Simulation summary

| formula | symmetry | theory | ΔHf [eV per atom] |
|---|---|---|---|
| GaLuO2 | P63/mmc | r2SCAN | -2.39 |